Simulation summary

## Sr2SnS3(001) surface [C2/c], 15.9 Å thin film
HSEsol results
calculated E_g (direct): 2.482 eV

## GeSbTe [Pnna]
r2SCAN+D3(BJ) results
calculated E_g (direct): 0.945 eV